Simulation summary

CoLi2O4Sc (R-3m, no. 166) was studied in r²SCAN+rVV10, where its maximum zone-center phonon frequency without the nonanalytic correction equals 668 cm⁻¹, its strongest IR peak wavenumber equals 375 cm⁻¹, its relative contribution of the strongest band to the total infrared intensity equals 45 %, its IIR of the most intense line equals 2675 km/mol per formula unit and its ΣI_IR/V (all modes) equals 82.60 km/mol per Å³.

Within r²SCAN, Ag2LaSi2 (I4/mmm, no. 139) is found to have a maximum zone-center phonon frequency without the nonanalytic correction of 422 cm⁻¹, a min. optical phonon freq. of 94 cm⁻¹ and a ν(La) for oscillation in unison with its own images of 101 cm⁻¹.

Within r²SCAN+rVV10, Cs3TaS4 (I-43m) is found to have a maximum zone-center phonon frequency without the nonanalytic correction of 425 cm⁻¹, a frequency of the most intense Raman mode in the 120–400 cm⁻¹ range of 181 cm⁻¹, a dS/dΩ of the strongest Raman line within 120–400 cm⁻¹ of 428.0 10⁻⁹ per cm and steradian, a total Raman scattering efficiency in the 120–400 cm⁻¹ range (excluding LO modes) of 452.7 10⁻⁹ per cm and steradian and an area of the dominant Raman band in the 120–400 cm⁻¹ window normalised to the whole-spectrum area of 68 %.

Within r²SCAN, F3RbSn (P21/m, no. 11) is found to have a maximum zone-center phonon frequency without the nonanalytic correction of 501 cm⁻¹, a frequency of the most intense Raman mode in the 120–400 cm⁻¹ range of 151 cm⁻¹, a dS/dΩ of the strongest Raman line within 120–400 cm⁻¹ of 8.6 10⁻⁹ per cm and steradian, a total Raman scattering efficiency in the 120–400 cm⁻¹ range (excluding LO modes) of 24.1 10⁻⁹ per cm and steradian and an area of the dominant Raman band in the 120–400 cm⁻¹ window normalised to the whole-spectrum area of 9 %.

Within r²SCAN, C3PdSr2 (P3m1, no. 156) is found to have a maximum zone-center phonon frequency without the nonanalytic correction of 1412 cm⁻¹, a min. optical phonon freq. of 31 cm⁻¹ and a root-mean-square vibrational frequency of 681 cm⁻¹.

hexagonal strontium nickelate was studied in r²SCAN+U, where its maximum zone-center phonon frequency without the nonanalytic correction equals 679 cm⁻¹, its ν (strongest Raman line) equals 660 cm⁻¹, its absolute Raman efficiency of the dominant line at wavenumbers greater than 50 cm⁻¹ equals 2623.3 10⁻⁹ per cm and steradian, its total Raman efficiency S_tot for shifts above 50 cm⁻¹ without LO lines equals 4000.4 10⁻⁹ per cm and steradian and its Raman peak area ratio A_strongest/A_total for non-LO modes above 50 cm⁻¹ equals 66 %.

Within r²SCAN, CoH6Th (R-3m, no. 166) is found to have a maximum zone-center phonon frequency without the nonanalytic correction of 1643 cm⁻¹, a min. optical phonon freq. of 151 cm⁻¹ and a ν(H) for oscillation in unison with its own images of 1133 cm⁻¹.

VSiP (P4/nmm) was studied in r²SCAN, where its maximum zone-center phonon frequency without the nonanalytic correction equals 543 cm⁻¹, its min. optical phonon freq. equals 146 cm⁻¹ and its root-mean-square vibrational frequency equals 308 cm⁻¹.

Within r²SCAN, Cs3F7Mg2 (I4/mmm, no. 139) is found to have a maximum zone-center phonon frequency without the nonanalytic correction of 485 cm⁻¹, a ν (strongest Raman line) of 79 cm⁻¹, an absolute Raman efficiency of the dominant line at wavenumbers greater than 50 cm⁻¹ of 5.1 10⁻⁹ per cm and steradian, a total Raman efficiency S_tot for shifts above 50 cm⁻¹ without LO lines of 6.6 10⁻⁹ per cm and steradian and an integrated intensity of the strongest Raman mode normalized to the total spectral area of 77 %.

Within r²SCAN+rVV10, mercury dichloride (Pnma, no. 62) is found to have a maximum zone-center phonon frequency without the nonanalytic correction of 373 cm⁻¹.

Cs12Sn2Sb6O (P-3m1) was studied in r²SCAN+rVV10, where its maximum zone-center phonon frequency without the nonanalytic correction equals 222 cm⁻¹, its ν (strongest Raman line) equals 149 cm⁻¹, its absolute Raman efficiency of the dominant line at wavenumbers greater than 50 cm⁻¹ equals 2854.6 10⁻⁹ per cm and steradian, its total Raman efficiency S_tot for shifts above 50 cm⁻¹ without LO lines equals 10652.0 10⁻⁹ per cm and steradian and its integrated intensity of the strongest Raman mode normalized to the total spectral area equals 27 %.

Within r²SCAN+rVV10, thorium nitride chloride (P4/nmm, no. 129) is found to have a maximum zone-center phonon frequency without the nonanalytic correction of 575 cm⁻¹, a frequency of the most intense Raman mode in the 120–400 cm⁻¹ range of 392 cm⁻¹, a dS/dΩ of the strongest Raman line within 120–400 cm⁻¹ of 338.1 10⁻⁹ per cm and steradian, a total Raman scattering efficiency in the 120–400 cm⁻¹ range (excluding LO modes) of 646.1 10⁻⁹ per cm and steradian and an area of the dominant Raman band in the 120–400 cm⁻¹ window normalised to the whole-spectrum area of 41 %.